crystal  symmetry  system  functional  remark  result
TaAs  I4₁md  free-standing [110] nanowire (d = 1.28 nm), periodic Ta₁₈As₁₈ cell of 36 atoms, current parallel to the wire, at 300 K  r²SCAN  not checked against measurements; partly reconstructed from the ideal cut; the k-mesh may miscount a channel  ballistic conductance at E − E_F = -0.2 eV 4.92 G₀; ballistic conductance at E − E_F = -0.1 eV 4.35 G₀; ballistic conductance at E − E_F = +0.1 eV 4.01 G₀; ballistic conductance at E − E_F = +0.2 eV 3.06 G₀
Ru  P6₃/mmc  free-standing [21̄1̄0] nanowire (d = 1.51 nm), longitudinal transport at 300 K, 36 atoms per period  r²SCAN  not checked against measurements; magnetic here, unlike the bulk, perhaps spuriously; functionals differ widely on its moments; its moments gain little, and may vanish with more k-points; the k-mesh may miscount a channel  ballistic conductance G_b 30.3 G₀; ballistic conductance per unit area 1.30 ×10¹⁵ S/m²; ballistic conductance per unit area relative to bulk 0.894; σ/σ_bulk in the constant relaxation time approximation with τ = τ_bulk 0.608; ratio of majority-spin to total ballistic conductance 50 %
IrAl  Pm3̄m  free-standing [110] nanowire (d = 0.49 nm), periodic Al₃Ir₃ cell of 6 atoms, current parallel to the wire, at 300 K  PBEsol + non-self-consistent spin-orbit coupling on rescaled r2SCAN geometries  not checked against measurements; functionals differ widely on its moments; its moments gain little, and may vanish with more k-points; very sensitive to the Fermi level  ballistic conductance G_b 1.41 G₀; ballistic conductance per unit area 0.575 ×10¹⁵ S/m²; ballistic conductance per unit area relative to bulk 1.87; σ/σ_bulk in the constant relaxation time approximation with τ = τ_bulk 0.927
WC  P6̄m2  free-standing [21̄1̄0] nanowire (d = 0.6 nm), periodic W₄C₄ cell of 8 atoms, current parallel to the wire, at 300 K  PBEsol + non-self-consistent spin-orbit coupling on rescaled r2SCAN geometries  not checked against measurements  ballistic conductance G_b 3.51 G₀; ballistic conductance per unit area 0.957 ×10¹⁵ S/m²; ballistic conductance per unit area relative to bulk 3.21; σ/σ_bulk in the constant relaxation time approximation with τ = τ_bulk 3.66